DFT results

When a shorted capacitor of polar (Pca21) Hf0.5Zr0.5O2 (001) between W(110) electrodes (8 cation planes thick, ordered alloy, bcc W strained to fit the film, abrupt single-domain model, polarization counted from cubic fluorite, with Mo in place of all the outermost cations and 1 O added for each outermost cation at its top interface, polarized toward the top interface, planes counted from the interface that the polarization points away from) is calculated with r²SCAN+rVV10 (remark: not checked against measurements), the cation–anion polar displacement along the film normal in cation plane 8 is 0.25 angstrom.